First-principles data

Task: estimate the LAK ΔSCF on r2SCAN geometries result for a Hf atom (bonded to 8 O at 2.01 to 2.36 Å; bonded to the added O; 3.1 Å into the monoclinic HfO2(010) from the electrode's outer plane) at interstitial O (1.3 Å outside the electrode's outer plane) in a stack of monoclinic HfO2(010) between W(110) electrodes with 5.6 more O per nm² (remark: atoms' shifts narrowly missed their lab check; one small model of the interface; a final state screened by an electron from the metal, up to 1 eV under the poorly screened one; the oxide's binding energies are probably too high).
Answer: Hf 4f BE shift vs. HfF4(g) (solid from E_F, gas from E_vac) -8.22 eV